{"formula": "alpha-FeP4", "sg": "P21/c", "case": "Vac_P, Wyckoff position 4e (0.35, 0.11, 0.15), at the chemical potential limit most favorable to the defect", "xc": "r²SCAN with HSE06 band edges", "remark": "further charges may be stable", "ΔEf(q = +1) with the Fermi energy at the VBM [eV]": 1.93, "ΔEf(q = 0) with the Fermi energy at the VBM [eV]": 2.82, "ΔEf(q = -1) with the Fermi energy at the VBM [eV]": 3.96, "ΔEf(q = -2) with the Fermi energy at the VBM [eV]": 5.65}
{"formula": "Nb2O6V", "sg": "P42/mnm", "xc": "DFT (r2SCAN)", "net magnetic moment μ [μ_B/atom]": 0.00}